Calculated properties

With CCSD(T)//ωB97X-D3(BJ), we obtain for gaseous InH3(AsH3) (name: (arsine)trihydridoindium) (remark: not checked against measurements) a vertical ionization energy of 9.85 eV, an adiabatic ionization energy (the cation is in loosely held pieces) of 7.42 eV, an adiabatic electron affinity of 0.28 eV and an anion vertical detachment energy of 1.21 eV. Calculations on gaseous Al(allyl)3 (name: tris(allyl)aluminium) with r2SCAN-D4//ωB97X-D3(BJ) (remark: not checked against measurements) yield a vertical ionization energy of 7.58 eV, an adiabatic ionization energy (the cation is rearranged) of 7.42 eV, an adiabatic electron affinity (the anion is rearranged) of 0.47 eV and an anion vertical detachment energy (the anion is rearranged) of 1.34 eV. With PBE0-D3(BJ)//ωB97X-D3(BJ), we obtain for gaseous WF2Cl3 (name: trichlorodifluorotungsten) (remark: not checked against measurements) a vertical ionization energy of 9.10 eV, an adiabatic ionization energy of 8.61 eV, a vertical electron affinity of 2.61 eV, an adiabatic electron affinity of 2.96 eV and an anion vertical detachment energy of 3.39 eV. With B2GP-PLYP-D3(BJ)//ωB97X-D3(BJ), we obtain for gaseous VMe2 (name: dimethylvanadium) (remark: not checked against measurements; spin-contaminated) a vertical ionization energy of 7.56 eV. Calculations on gaseous YBr2(NH2) (name: amidodibromoyttrium) with CCSD(T)//ωB97X-D3(BJ) (remark: not checked against measurements) yield a vertical ionization energy of 9.91 eV, an adiabatic ionization energy of 9.15 eV, a vertical electron affinity of 0.99 eV, an adiabatic electron affinity of 1.17 eV and an anion vertical detachment energy of 1.31 eV. Calculations on gaseous Al(NH2) (name: amidoaluminium) with ωB97M-V//ωB97X-D3(BJ) yield a vertical ionization energy of 8.55 eV. Calculations on gaseous MgH(OiPr) (name: hydrido(isopropoxo)magnesium) with r2SCAN-D4//ωB97X-D3(BJ) (remark: not checked against measurements) yield a vertical ionization energy of 8.94 eV, an adiabatic ionization energy of 8.61 eV, an adiabatic electron affinity of 0.41 eV and an anion vertical detachment energy of 0.96 eV. With ωB97M-V//ωB97X-D3(BJ), we obtain for gaseous Si(SiH3)Cl3 (name: trichloro(silyl)silane) a vertical ionization energy of 10.61 eV and an adiabatic ionization energy of 9.74 eV. With B2GP-PLYP-D3(BJ)//ωB97X-D3(BJ), we obtain for gaseous InMe2(dmp) (name: (3-dimethylaminopropyl)dimethylindium (DADI)) (remark: not checked against measurements) a vertical ionization energy of 7.95 eV and an adiabatic ionization energy of 6.95 eV. With CCSD(T)//ωB97X-D3(BJ), we obtain for gaseous GeCl2(OMe) (name: dichloro(methoxo)germanium) (remark: not checked against measurements) a vertical ionization energy of 9.11 eV, an adiabatic ionization energy of 7.94 eV, a vertical electron affinity of 2.52 eV, an adiabatic electron affinity of 3.53 eV and an anion vertical detachment energy of 4.39 eV. Calculations on gaseous PhNMe2 (name: N,N-dimethylaniline) with PBE0-D3(BJ)//ωB97X-D3(BJ) yield a vertical ionization energy of 7.19 eV and an adiabatic ionization energy of 7.03 eV. With r2SCAN-D4//ωB97X-D3(BJ), we obtain for gaseous OsF5 (name: osmium pentafluoride) (remark: not checked against measurements) a vertical ionization energy of 11.19 eV, an adiabatic ionization energy of 10.73 eV, a vertical electron affinity of 3.12 eV, an adiabatic electron affinity of 3.73 eV and an anion vertical detachment energy of 4.47 eV. Calculations on gaseous SiF3O (name: trifluorosiloxy radical) with r2SCAN-D4//ωB97X-D3(BJ) (remark: not checked against measurements) yield a vertical ionization energy of 13.23 eV, a vertical electron affinity of 3.53 eV, an adiabatic electron affinity of 4.29 eV and an anion vertical detachment energy of 5.00 eV. With B2GP-PLYP-D3(BJ)//ωB97X-D3(BJ), we obtain for gaseous Bi(NH2)2 (name: diamidobismuth) (remark: not checked against measurements) a vertical ionization energy of 6.85 eV, an adiabatic ionization energy of 6.50 eV, a vertical electron affinity of 0.54 eV, an adiabatic electron affinity of 1.09 eV and an anion vertical detachment energy of 1.22 eV. Calculations on gaseous GaMe3 (name: trimethylgallium (TMGa)) with CCSD(T)//ωB97X-D3(BJ) yield a vertical ionization energy of 9.67 eV. With CCSD(T)//ωB97X-D3(BJ), we obtain for gaseous ZnH(NH2) (name: amidohydridozinc) (remark: not checked against measurements) a vertical ionization energy of 9.26 eV and an adiabatic ionization energy of 8.98 eV.